Simulation summary

At the r2SCAN shifted to the HSE06 gap level, KH3Cl4 (R-3c, No. 167) shows an ordinary index n_o at 589 nm (E ⊥ c) of 1.65 and a refractive index along the c axis at 589 nm of 1.52.

At the r2SCAN shifted to the HSE06 gap level, Sr2MgS3 (Pnma, No. 62) shows a real part of the refractive index for E ∥ a at 589 nm of 2.18, a n_b(589 nm) of 2.16 and a refractive index along the c axis at 589 nm of 2.17.